{"formula": "Na2Ag2SeTe", "sg": "P4mm", "xc": "PET-OMat-S (machine-learned potential)", "lowest optical phonon at the zone centre (negative if imaginary) [cm⁻¹]": 42.65}
{"formula": "La11Mn4In5Ga4", "sg": "Cmmm", "xc": "PBE", "largest spin moment on one atom [μB]": 3.170}
{"formula": "ordered InGa₀.₅Al₀.₅O₃", "sg": "P-6m2", "xc": "LDA", "mean electron mass [m_e]": 0.25}
{"formula": "Mg3ZnO4", "sg": "C2/m", "case": "-3.6% biaxial strain in the (001) plane", "xc": "HSE06", "calculated band gap [eV]": 5.5}